## W at the (10-11)[1-210] symmetric tilt boundary in hexagonal close-packed Ru, areal solute density 1.52 atoms/nm²
RPBE results
remark: the same calculation in r2SCAN missed its lab check
E_seg at the most stable site (reference: most stable site in bulk Ru, negative = bound): -0.19 eV